| compound | space group | case | theory | remark | highest Γ-point phonon frequency [cm-1] |
|---|---|---|---|---|---|
| AgAuS2 | C2/m | +1% uniaxial strain along [100] | rVV10 | without LO-TO splitting | 303 |
| Fe₂Al₃Ga | No. 5 | under biaxial strain of +1% in the (001) plane, other dimensions fixed | r2SCAN | without LO-TO splitting | 484 |
| Rh₂In₂Sn | No. 164 | - | PBEsol | without LO-TO splitting | 200 |
| Na₂AgAuSe₂ | No. 187 | - | PET-OMat-S (machine-learned potential) | without LO-TO splitting | 162 |